Calculated properties

Crystal & Symmetry & Case & Functional & Work function [eV] \\
\hline
CaGa4 & I4/mmm & (001) surface, ending in half a plane of Ca over Ga & r2SCAN & 3.53 \\
Ni$_{2}$Zn$_{3}$Ge(1 0 0) & Fd$\bar{3}$m, No. 227 & 4 Zn termination above Zn & r2SCAN & 4.20 \\
CaNi$_{4}$B(10$\bar{1}$1) & P6/mmm, No. 191 & Ni termination above Ni and 2 Ni & r2SCAN & 4.54 \\
Zr$_{2}$CN(1 0 0) & P4/mmm, No. 123 & half a plane of ZrC termination above ZrN & r2SCAN & 3.05 \\
LaRu$_{2}$Ge$_{2}$(0 0 1) & I4/mmm, No. 139 & Ge termination above 2 Ru & r2SCAN & 4.96 \\
BaZn$_{2}$Al$_{2}$(0 0 1) & I4/mmm, No. 139 & Zn termination above 2 Al & r2SCAN & 4.18 \\
LaCoC$_{2}$(0 0 1) & Cc, No. 9 & half a plane of La termination above Co & r2SCAN & 1.99 \\
La$_{4}$Ni$_{3}$O$_{10}$(0 0 1) & Cmce, No. 64 & half a plane of O termination above O & r2SCAN & 5.01 \\
Ti$_{2}$AlN(0001) & R$\bar{3}$m, No. 166 & Al termination above Ti & r2SCAN & 4.01 \\
Heusler Ru$_{2}$MnSn(1 1 1) & - & Mn termination above Ru & r2SCAN & 4.18 \\
Cu3SiO4 & I-42m & (111) surface, ending in O over 2 Cu, 2 O, CuSi and O & r2SCAN & 5.18 \\
Ti$_{2}$VPd(1 0 1) & P4/mmm, No. 123 & half a plane of V termination above Ti & r2SCAN & 3.57 \\
cubic Fe4TbP12 & Im-3 & (100) face, top layer TbP4, then 4 P & r2SCAN & 4.55 \\
SnNbS2 & P63/mmc & (10-11) surface, ending in half a plane of S over Sn & r2SCAN & 4.80 \\
Ca$_{5}$Au$_{3}$(1 1 0) & I4/mcm, No. 140 & half a plane of Ca$_{4}$Au$_{2}$ termination above Au & r2SCAN & 2.74 \\
Ti$_{3}$NbN$_{4}$(1 0 0) & Pm$\bar{3}$m, No. 221 & Ti$_{2}$N$_{2}$ termination above TiNbN$_{2}$ & r2SCAN & 2.90 \\
BaCo$_{2}$Ge$_{2}$(1 0 3) & I4/mmm, No. 139 & Co termination above Ge & r2SCAN & 3.85 \\
LaRh$_{2}$Ga$_{2}$(0 0 1) & P4/nmm, No. 129 & La termination above Rh & r2SCAN & 2.23 \\
Sr$_{3}$Cd$_{8}$Ge$_{4}$(0 0 1) & I4/mmm, No. 139 & half a plane of Cd termination above 2 Cd & r2SCAN & 3.92 \\
Nb$_{3}$MoO$_{8}$(0 0 1) & Cm, No. 8 & O termination above O and NbMoO & r2SCAN & 3.29 \\
EuMn$_{2}$As$_{2}$(0001) & P$\bar{3}$m1, No. 164 & Mn termination above As and Eu & r2SCAN & 3.26 \\
HfZr3Ga2 & Fmm2 & (010) surface, ending in Zr over 2 Ga & r2SCAN & 3.33 \\
Fe$_{2}$Pt$_{3}$(1 0 1) & Fdd2, No. 43 & FePt termination above FePt and Pt & r2SCAN & 4.96 \\
L12 ThIn$_{3}$(1 1 0) & - & ThIn termination above 2 In & r2SCAN & 3.40 \\
CaRu$_{2}$Ge$_{2}$(1 0 1) & I4/mmm, No. 139 & Ge termination above Ru & r2SCAN & 4.70 \\
Y2Zr3Zn2 & R3m & (10-11) surface, ending in Zr over Y & r2SCAN & 2.93 \\
Ba$_{3}$MoN$_{3}$(10$\bar{1}$0) & P6$_{3}$/m, No. 176 & Ba termination above N & r²SCAN+rVV10 & 2.42 \\
Hf$_{3}$TiN$_{2}$(0 1 1) & Amm2, No. 38 & half a plane of Hf termination above N and Ti & r2SCAN & 3.70 \\
Ca$_{2}$IrO$_{4}$(1 1 0) & Cmmm, No. 65 & half a plane of Ca termination above O & r2SCAN & 1.15 \\
U$_{2}$N$_{2}$Se(10$\bar{1}$0) & P$\bar{3}$m1, No. 164 & half a plane of UN termination above half a plane of UN and Se & r2SCAN & 2.47 \\
MnCu$_{4}$Sn(1 1 0) & F$\bar{4}$3m, No. 216 & half a plane of Cu termination above MnCu$_{2}$Sn & r2SCAN & 4.29 \\
La$_{6}$SbP$_{2}$Se$_{3}$(1 0 0) & C2/m, No. 12 & La termination above SbSe & r²SCAN+rVV10 & 3.09 \\